| formula | space group | system | functional | result |
|---|---|---|---|---|
| TiCuB | Cmcm | - | AM05 | density of states within about 0.2 eV of the Fermi level 0.361 states/eV per atom |
| Zr2S | P63/mmc | at 5 GPa | DFT-PBEsol | density of states within about 0.2 eV of the Fermi level 0.438 states/eV per atom |
| NaAlSi | P4/nmm | -1% (001) biaxial strain | PBEsol+D3(BJ) | density of states within about 0.2 eV of the Fermi level 0.166 states/eV per atom; energy relative to the unstrained cell 1.719 meV/atom; mean in-plane stress, positive in tension -1.240 GPa |
| AgScInAl | Pmmm | ε_[010] = +0.75%, uniaxial | DFT-PBEsol | density of states within about 0.2 eV of the Fermi level 0.528 states/eV per atom; mean Fermi velocity 6.038 10⁵ m/s; energy relative to the unstrained cell 0.316 meV/atom; uniaxial stress, positive in tension 0.787 GPa |
| CaLaGaSi | Amm2 | - | r²SCAN+SOC | density of states within about 0.2 eV of the Fermi level 0.376 states/eV per atom; mean Fermi velocity 3.320 10⁵ m/s |
| Co2Pt2NiAl5 | Amm2 | ε_[010] = +1.2%, uniaxial | hybrid DFT (HSE06) | density of states within about 0.2 eV of the Fermi level 0.288 states/eV per atom; spin polarisation near the Fermi level -9.41 % |
| Zr5MoCu2 | I4/mmm | on the lattice of Ti5MoCu2 | DFT-PBEsol | density of states within about 0.2 eV of the Fermi level 0.834 states/eV per atom |
| SnPAs2 | R3m | - | r²SCAN+rVV10 | density of states within about 0.2 eV of the Fermi level 0.339 states/eV per atom; mean Fermi velocity 6.504 10⁵ m/s; shear modulus (Hill average) 14.28 GPa; Young's modulus (Hill average) 37.79 GPa; elastic constant C11 92.67 GPa; elastic constant C12 32.98 GPa |